TiTaWAl, (110) film, about 12 Å thick by r²SCAN => calculated bandgap energy 0.0 eV
A15 Cr$_{3}$Rh, Fe$_{Rh}$, substitution level 1/8 by TPSS (remark: doubtful) => near-Fermi-level density of states (DOS, window half-width ≈ 0.4 eV) 1.064 states/eV per atom, spin polarization ratio near the Fermi energy 1.11 %, total spin magnetic moment of the cell 1.175 μB, highest spin moment of any atom 2.559 μB
MgPt2Al (P4/mmm) by r²SCAN => near-Fermi-level density of states (DOS, window half-width ≈ 0.2 eV) 0.243 states/eV per atom, avg. Fermi velocity v$_{F}$ 7.974 10⁵ m/s
erbium titanium germanide ErTiGe, (001) film, about 8 Å thick, with lanthanum in place of the outermost erbium by HSE => calculated bandgap energy 0.0 eV
cubic ordered Zn$_{0.25}$Cd$_{0.75}$Te (P$\bar{4}$3m) by GGA-PBEsol => hole eff. mass (directional harmonic avg.) 0.156 m₀
hexagonal niobium tungsten molybdenum carbide NbW$_{4}$MoC$_{6}$ (P$\bar{6}$m2), neutral Mo$_{W}$ (site 2 of 2), 48-atom host supercell by GGA-PBEsol => near-Fermi-level density of states (DOS, window half-width ≈ 0.4 eV) 0.279 states/eV per atom
orthorhombic Ta-W-Mo compound Ta$_{3}$W$_{2}$Mo$_{3}$ (010) (Immm), 9.0 Å slab by DFT-LDA => work function φ 4.5 eV
monoclinic ordered Sn$_{0.5}$Ge$_{0.5}$Se$_{0.5}$Te$_{0.5}$ (Pm), sheet, 1L by HSE06@PBE => calculated bandgap energy 0.9 eV
TiCuSb (I4/mmm), (100) surface, 11.6 Å film by PET-OMAD-S (machine-learned potential) => surface energy σ 1.3 J m-2
monoclinic HfZr$_{2}$S$_{2}$Se$_{4}$ (Cm) by HSE06+D3(BJ) => hole eff. mass (directional harmonic avg.) 0.297 m₀
orthorhombic Nb-Ta-Mo compound NbTa$_{4}$Mo$_{4}$ (Imm2) by HSE => atomic volume 17 Å³ per atom
In6GaP4As3 (Cm), Ge substituting for As (next to 4 In), 1 in 9 by r²SCAN => lattice parameter along the a axis 7.249 angstrom, cell length b 4.184 angstrom, cell length c 24.22 angstrom, average distance from the dopant site to its 4 nearest neighbors 2.594 angstrom, change in cell volume per atom 0.043 %
Co4Pt3Ni (Immm), (010) surface, 3.7 Å film by GGA-PBEsol => near-Fermi-level density of states (DOS, window half-width ≈ 0.2 eV) 1.299 states/eV per atom, spin polarization ratio near the Fermi energy -67.31 %, highest spin moment of any atom 2.004 μB
triclinic Ba$_{2}$PN$_{3}$ (001) (P$\bar{1}$), 12.5 Å slab by DFT-LDA => CBM depth below vacuum 1.2 eV
orthorhombic thallium manganese trichloride (001) (Pnma), 14.4 Å slab by HSE => calculated bandgap energy 3.6 eV
monoclinic indium gallium phosphide InGa$_{2}$P$_{3}$ (C2/m) by r²SCAN => mean Ga–neighbor distance (4 nearest neighbors) 2.433 angstrom
monoclinic ordered Sn$_{0.25}$Si$_{0.75}$Se$_{2}$ (C2) by DFT-LDA => CBM effective mass 0.36 m₀
rhombohedral lanthanum hafnium titanium oxide La$_{4}$Hf$_{2}$TiO$_{12}$ (R$\bar{3}$) by HSE => mixing enthalpy with respect to R$\bar{3}$ La$_{4}$Ti$_{3}$O$_{12}$ and R$\bar{3}$ La$_{4}$Hf$_{3}$O$_{12}$ 13.43 meV per atom
orthorhombic In$_{3}$As$_{2}$Sb (010) (Cmc2$_{1}$), 11.4 Å slab by r²SCAN => CBM depth below vacuum 4.2 eV
tetragonal copper cobalt bromide Cu$_{2}$CoBr$_{4}$ (101) (I$\bar{4}$2m), 14.8 Å slab by r2SCAN+rVV10 => highest spin moment of any atom 2.467 μB
orthorhombic tantalum vanadium oxide TaVO$_{5}$ (Pnma), Br$_{O}$ (site 1 of 4), substitution level 1/20 by r²SCAN => energy of substitution 3.2 eV
CaPdAuAg (I-4m2) by GGA-PBEsol (remark: without LO-TO splitting) => highest Γ-point phonon frequency 226 cm-1
monoclinic ordered In$_{0.8}$Al$_{0.2}$P$_{0.4}$As$_{0.6}$ (Cm), neutral Al$_{P}$ (next to 1 Al and 3 In), 30-atom supercell, referenced to the pure elements by DFT-LDA (remark: doubtful: it includes the strain energy of another functional's geometry) => formation enthalpy 2.6 eV
tetragonal strontium lanthanum germanide SrLaGe$_{4}$ (100) (I$\bar{4}$m2), 9.0 Å slab by GGA-PBEsol => near-Fermi-level density of states (DOS, window half-width ≈ 0.2 eV) 0.387 states/eV per atom